Compound & Symmetry & Case & Functional & Remark & Result \\
\hline
rhombohedral Hf$_{3}$Zr$_{2}$C$_{2}$N$_{3}$ & R3m, No. 160 & +1.6% (0001) biaxial strain & DFT-LDA & - & density of states within about 0.2 eV of the Fermi level 0.246 states/eV per atom \\
rhombohedral InScZnO$_{4}$ & R3m, No. 160 & - & MACE-MPA-0+D3(BJ) (machine-learned potential) & - & elastic constant C44 47.02 GPa; Poisson's ratio (Hill average) 0.342; longitudinal speed of sound in a polycrystal 6.182 km/s; transverse speed of sound in a polycrystal 3.029 km/s; elastic Debye temperature 432.6 K \\
tetragonal TlCu$_{4}$Se$_{3}$ & P4/mmm, No. 123 & uniaxially strained by -3% along [001] & PET-OMAD-S (machine-learned potential) & - & volume 18 Å³/atom \\
ScAgBr4 & P2/m & - & PBE+D3(BJ) & doubtful & electron effective mass 1.49 m_e \\